First-principles data

Formula & Space group & Functional & Valence-band DOS effective mass m$_d$* from HSE06 [m0] \\
\hline
AgSbS & Pnma & HSE06 with spin-orbit coupling where it matters, at 300 K & 0.41 \\